DFT results

- first intermediate in the aqueous cleavage of the Si-N bond of Si(NH2)2F-N(SiH3)2 (a cluster model of silicon nitride) by water, 3 further explicit waters, in pure water, associative path; at this point: adduct: ωB97M-V/SMD//B3LYP-D4 Si–N(leaving group) Wiberg bond index 0.71, IAO atomic charge at the Si centre 1.79 e, net atomic charge of the leaving N from IAO population analysis -1.33 e, Wiberg index of the Si–O bond just formed 0.28
- the fifth intermediate in the aqueous cleavage of the Si-N bond of Si(NH2)3-N(SiH3)2 (a cluster model of silicon nitride) by water (helped by HF), 3 further explicit waters, etchant at 1 mol/L, associative path; at this point: adduct: ωB97M-V/SMD//B3LYP-D4 Si–N(leaving group) Wiberg bond index 0.60, IAO atomic charge at the Si centre 1.73 e, net atomic charge of the leaving N from IAO population analysis -1.32 e
- the second intermediate in the aqueous cleavage of the Si-N bond of SiF3-NHSiH3 (a cluster model of silicon nitride) by F⁻, 3 further explicit waters, etchant at 1 mol/L, associative path; at this point: adduct: ωB97M-V/SMD//B3LYP-D4 Si–N(leaving group) Wiberg bond index 0.65, IAO atomic charge at the Si centre 1.94 e, net atomic charge of the leaving N from IAO population analysis -1.21 e, Wiberg index of the Si–O bond just formed 0.33
- the sixth transition state in the aqueous cleavage of the Si-N bond of Si(NH2)F2-N(SiH3)2 (a cluster model of silicon nitride) by water (helped by H3PO4), 3 further explicit waters, etchant at 1 mol/L, associative path; at this point: Si-N breaks: ωB97M-V/SMD//B3LYP-D4 Si–N(leaving group) Wiberg bond index 0.12, IAO atomic charge at the Si centre 2.01 e, net atomic charge of the leaving N from IAO population analysis -1.17 e
- first transition state in the aqueous cleavage of the Si-N bond of Si(NH2)3-NHSiH3 (a cluster model of silicon nitride) by OH⁻ with N(CH3)4⁺, 3 further explicit waters, etchant at 1 mol/L, its parts already together, associative path; at this point: Si-O forms: ωB97M-V/SMD//B3LYP-D4 Si–N(leaving group) Wiberg bond index 0.76, IAO atomic charge at the Si centre 1.72 e, net atomic charge of the leaving N from IAO population analysis -1.18 e, WBI of the forming Si–O bond 0.12
- fourth transition state in the aqueous cleavage of the Si-N bond of Si(NH2)3-NHSiH3 (a cluster model of silicon nitride) by water (helped by H2PO4⁻), 3 further explicit waters, etchant at 1 mol/L, associative path; at this point: Si-N breaks: ωB97M-V/SMD//B3LYP-D4 Si–N(leaving group) Wiberg bond index 0.08, IAO atomic charge at the Si centre 1.80 e, net atomic charge of the leaving N from IAO population analysis -1.01 e
- the third transition state in the aqueous cleavage of the Si-N bond of Si(NH2)3-NHSiH3 (a cluster model of silicon nitride) by F⁻ with NH4⁺, 3 further explicit waters, etchant at 1 mol/L, its parts already together, associative path; at this point: Si-N breaks: ωB97M-V/SMD//B3LYP-D4 Si–N(leaving group) Wiberg bond index 0.17, IAO atomic charge at the Si centre 1.82 e, net atomic charge of the leaving N from IAO population analysis -1.00 e
- the fifth intermediate in the aqueous cleavage of the Si-N bond of Si(NH2)2(OH)-N(SiH3)2 (a cluster model of silicon nitride) by HF with H3O⁺, 3 further explicit waters, etchant at 1 mol/L, its parts already together, associative path; at this point: adduct: ωB97M-V/SMD//B3LYP-D4 Si–N(leaving group) Wiberg bond index 0.44, IAO atomic charge at the Si centre 1.80 e, net atomic charge of the leaving N from IAO population analysis -1.09 e, Wiberg index of the Si–F bond just formed 0.49
- TS3 for Si–N cleavage in Si(NH₂)₃-NHSi(OH)₃ (Si3N4 cluster model) by HF in water, 3 further explicit waters, etchant at 1 mol/L, associative path; at this point: H transfer: ωB97M-V/SMD//B3LYP-D4 Si–N(leaving group) Wiberg bond index 0.38, IAO atomic charge at the Si centre 1.78 e, net atomic charge of the leaving N from IAO population analysis -0.98 e
- second transition structure along the aqueous reaction pathway for water-induced Si–N scission in SiCN modeled as a Si(NH₂)₃-N(CH₃)₂ cluster, 3 further explicit waters, in pure water, associative path; at this point: Si-N breaks: ωB97M-V/SMD//B3LYP-D4 Si–N(leaving group) Wiberg bond index 0.13, IAO atomic charge at the Si centre 1.77 e, net atomic charge of the leaving N from IAO population analysis -0.51 e
- first transition state in the aqueous cleavage of the Si-N bond of Si(NH2)2-NH in the ring Si(NH2)2NH(SiH2NH) (a cluster model of silicon nitride) by H3PO4, 3 further explicit waters, etchant at 1 mol/L, associative path; at this point: Si-O forms: ωB97M-V/SMD//B3LYP-D4 Si–N(leaving group) Wiberg bond index 0.77, IAO atomic charge at the Si centre 1.73 e, net atomic charge of the leaving N from IAO population analysis -1.20 e, WBI of the forming Si–O bond 0.13
- the third intermediate in the aqueous cleavage of the Si-N bond of Si(NH2)2F-NHSiH3 (a cluster model of silicon nitride) by water (helped by H3PO4), 3 further explicit waters, etchant at 1 mol/L, associative path; at this point: adduct: ωB97M-V/SMD//B3LYP-D4 Si–N(leaving group) Wiberg bond index 0.65, IAO atomic charge at the Si centre 1.80 e, net atomic charge of the leaving N from IAO population analysis -1.16 e
- the second transition state in the aqueous cleavage of the Si-N bond of Si(OH)3-NHSiH3 (a cluster model of silicon nitride) by water (helped by HF), 3 further explicit waters, etchant at 1 mol/L, associative path; at this point: Si-N breaks and H transfer: ωB97M-V/SMD//B3LYP-D4 Si–N(leaving group) Wiberg bond index 0.20, IAO atomic charge at the Si centre 1.89 e, net atomic charge of the leaving N from IAO population analysis -0.97 e
- the fourth transition state in the aqueous cleavage of the Si-N bond of SiF3-N(SiH3)2 (a cluster model of silicon nitride) by water (helped by HF), 3 further explicit waters, etchant at 1 mol/L, associative path; at this point: H transfer: ωB97M-V/SMD//B3LYP-D4 Si–N(leaving group) Wiberg bond index 0.40, IAO atomic charge at the Si centre 1.96 e, net atomic charge of the leaving N from IAO population analysis -1.09 e
- the first intermediate in the aqueous cleavage of the Si-N bond of Si(NHSiH3)F2-NHSiH3 (a cluster model of silicon nitride) by F⁻, 3 further explicit waters, etchant at 1 mol/L, associative path; at this point: adduct: ωB97M-V/SMD//B3LYP-D4 Si–N(leaving group) Wiberg bond index 0.69, IAO atomic charge at the Si centre 1.86 e, net atomic charge of the leaving N from IAO population analysis -1.17 e, Wiberg index of the Si–O bond just formed 0.66
- second transition state in the aqueous cleavage of the Si-N bond of Si(NH2)2F-NHSiH3 (a cluster model of silicon nitride) by HF2⁻ with NH4⁺, 3 further explicit waters, etchant at 1 mol/L, its parts already together, associative path; at this point: H transfer: ωB97M-V/SMD//B3LYP-D4 Si–N(leaving group) Wiberg bond index 0.83, IAO atomic charge at the Si centre 1.88 e, net atomic charge of the leaving N from IAO population analysis -1.17 e
- the second intermediate in the aqueous cleavage of the Si-N bond of Si(NH2)F2-N(SiH3)2 (a cluster model of silicon nitride) by acid hydrolysis with H3O⁺, 3 further explicit waters, etchant at 1 mol/L, associative path; at this point: adduct: ωB97M-V/SMD//B3LYP-D4 Si–N(leaving group) Wiberg bond index 0.78, IAO atomic charge at the Si centre 1.91 e, net atomic charge of the leaving N from IAO population analysis -1.32 e, Wiberg index of the Si–O bond just formed 0.69
- intermediate in the aqueous cleavage of the Si-N bond of Si(NHSiH3)(NH2)2-NH2 (a cluster model of silicon nitride) by HF, 3 further explicit waters, etchant at 1 mol/L, associative path; at this point: adduct: ωB97M-V/SMD//B3LYP-D4 Si–N(leaving group) Wiberg bond index 0.42, IAO atomic charge at the Si centre 1.77 e, net atomic charge of the leaving N from IAO population analysis -0.78 e, Wiberg index of the Si–F bond just formed 0.47
- third transition state for H₃PO₄-assisted hydrolysis of the Si–N bond in the silicon nitride cluster model Si(NHSiH₃)₂(NH₂)-NH₂ in aqueous solution, 3 further explicit waters, etchant at 1 mol/L, associative path; at this point: Si-O forms: ωB97M-V/SMD//B3LYP-D4 Si–N(leaving group) Wiberg bond index 0.50, IAO atomic charge at the Si centre 1.71 e, net atomic charge of the leaving N from IAO population analysis -0.75 e, WBI of the forming Si–O bond 0.17
- fourth intermediate in the aqueous cleavage of the Si-N bond of Si(NH2)3-NHSiH3 (a cluster model of silicon nitride) by water (helped by ethylenediamine), 3 further explicit waters, etchant at 1 mol/L, associative path; at this point: adduct: ωB97M-V/SMD//B3LYP-D4 Si–N(leaving group) Wiberg bond index 0.42, IAO atomic charge at the Si centre 1.71 e, net atomic charge of the leaving N from IAO population analysis -0.95 e, Wiberg index of the Si–O bond just formed 0.72
- transition state of the second step of aqueous silicon–nitrogen bond cleavage by H₂SO₄ in the silicon nitride model compound Si(NH₂)₃–NHSiH₃, 3 further explicit waters, etchant at 1 mol/L, its parts already together, associative path; at this point: H transfer: ωB97M-V/SMD//B3LYP-D4 Si–N(leaving group) Wiberg bond index 0.79, IAO atomic charge at the Si centre 1.74 e, net atomic charge of the leaving N from IAO population analysis -1.19 e
- the first transition state in the aqueous cleavage of the Si-N bond of Si(OH)3-NHSiH3 (a cluster model of silicon nitride) by F⁻ with NH4⁺, 3 further explicit waters, etchant at 1 mol/L, its parts already together, associative path; at this point: Si-F forms: ωB97M-V/SMD//B3LYP-D4 Si–N(leaving group) Wiberg bond index 0.72, IAO atomic charge at the Si centre 1.85 e, net atomic charge of the leaving N from IAO population analysis -1.18 e, WBI of the forming Si–F bond 0.21
- second intermediate in the aqueous cleavage of the Si-N bond of Si(OPO(OH)2)(OH)2-NHSiH3 (a cluster model of nitride in phosphoric acid) by water (helped by H3PO4), 3 further explicit waters, etchant at 1 mol/L, associative path; at this point: adduct: ωB97M-V/SMD//B3LYP-D4 Si–N(leaving group) Wiberg bond index 0.41, IAO atomic charge at the Si centre 1.87 e, net atomic charge of the leaving N from IAO population analysis -0.93 e
- fifth transition state in the aqueous cleavage of the Si-N bond of SiF3-NHSiH3 (a cluster model of silicon nitride) by water (helped by NH3), 3 further explicit waters, etchant at 1 mol/L, associative path; at this point: Si-N breaks: ωB97M-V/SMD//B3LYP-D4 Si–N(leaving group) Wiberg bond index 0.24, IAO atomic charge at the Si centre 1.99 e, net atomic charge of the leaving N from IAO population analysis -0.97 e
- second transition state in the aqueous cleavage of the Si-N bond of Si(NH2)3-NHSi(OH)3 (a cluster model of silicon nitride) by HF with H3O⁺, 3 further explicit waters, etchant at 1 mol/L, its parts already together, associative path; at this point: Si-O forms: ωB97M-V/SMD//B3LYP-D4 Si–N(leaving group) Wiberg bond index 0.69, IAO atomic charge at the Si centre 1.79 e, net atomic charge of the leaving N from IAO population analysis -1.21 e, WBI of the forming Si–O bond 0.14
- aqueous Si(OPO(OH)2)(OH)2-NHSiH3, before any attack on the bond shown by the dash: ωB97M-V/SMD//B3LYP-D4 Si–N(leaving group) Wiberg bond index 0.82, IAO atomic charge at the Si centre 1.92 e, net atomic charge of the leaving N from IAO population analysis -1.21 e, orbital energy of the HOMO -10.214 eV, lowest virtual orbital energy ε_L (possibly a diffuse state) 0.597 eV
- first transition state in the aqueous cleavage of the Si-N bond of SiF-NH at a corner of the cage Si4(NH)6, whose other corners bear H (a cluster model of silicon nitride) by H3PO4, 3 further explicit waters, etchant at 1 mol/L, associative path; at this point: Si-O forms: ωB97M-V/SMD//B3LYP-D4 Si–N(leaving group) Wiberg bond index 0.80, IAO atomic charge at the Si centre 1.84 e, net atomic charge of the leaving N from IAO population analysis -1.20 e, WBI of the forming Si–O bond 0.12
- fourth transition state in the aqueous cleavage of the Si-N bond of Si(NH2)2(OH)-NHSiH3 (a cluster model of silicon nitride) by H2O2 (keeping its O-O bond), 3 further explicit waters, etchant at 1 mol/L, associative path; at this point: Si-N breaks: ωB97M-V/SMD//B3LYP-D4 Si–N(leaving group) Wiberg bond index 0.19, IAO atomic charge at the Si centre 1.77 e, net atomic charge of the leaving N from IAO population analysis -0.98 e
- first transition state in the aqueous cleavage of the Si-N bond of Si(NH2)2F-NHSiH3 (a cluster model of silicon nitride) by acid hydrolysis with H3O⁺, 3 further explicit waters, etchant at 1 mol/L, associative path; at this point: Si-O forms: ωB97M-V/SMD//B3LYP-D4 Si–N(leaving group) Wiberg bond index 0.85, IAO atomic charge at the Si centre 1.90 e, net atomic charge of the leaving N from IAO population analysis -1.20 e, WBI of the forming Si–O bond 0.06
- first TS on the Si-N cleavage pathway for NH₂O⁻ attack on the silicon nitride model cluster Si(NH₂)₃-NH₂ (solvent: water), 3 further explicit waters, etchant at 1 mol/L, associative path; at this point: Si-O forms: ωB97M-V/SMD//B3LYP-D4 Si–N(leaving group) Wiberg bond index 0.80, IAO atomic charge at the Si centre 1.71 e, net atomic charge of the leaving N from IAO population analysis -1.04 e, WBI of the forming Si–O bond 0.14
- second intermediate in the aqueous cleavage of the Si-N bond of SiF3-N(SiH3)2 (a cluster model of silicon nitride) by water (helped by H2PO4⁻), 3 further explicit waters, etchant at 1 mol/L, associative path; at this point: adduct: ωB97M-V/SMD//B3LYP-D4 Si–N(leaving group) Wiberg bond index 0.62, IAO atomic charge at the Si centre 1.89 e, net atomic charge of the leaving N from IAO population analysis -1.33 e
- third intermediate in the aqueous cleavage of the Si-N bond of Si(NH2)F2-NHSiH3 (a cluster model of silicon nitride) by HF with H3O⁺, 3 further explicit waters, etchant at 1 mol/L, its parts already together, associative path; at this point: adduct: ωB97M-V/SMD//B3LYP-D4 Si–N(leaving group) Wiberg bond index 0.48, IAO atomic charge at the Si centre 1.96 e, net atomic charge of the leaving N from IAO population analysis -0.93 e, Wiberg index of the Si–O bond just formed 0.77